Simulation summary

Within DFT-HSE06, a substitutional Ni impurity at the Si site (NiSi) in 4H-silicon carbide in P6$_{3}$mc (4H polytype, charge +1, spin 1/2, on the hexagonal site of Si, about Cs symmetry, nucleus: C with 4 Si at 1.88 to 1.89 Å, 4.74 Å from the atom with the most spin, mean of 2 alike) is found to have a smallest-magnitude principal value of the ¹³C hyperfine tensor of 5.54 MHz, a ¹³C hyperfine tensor eigenvalue with the second-largest absolute value of 5.60 MHz, a largest-magnitude principal value of the ¹³C hyperfine tensor of 11.0 MHz and a core-polarization contribution to the ¹³C isotropic hyperfine coupling constant of -1.58 MHz.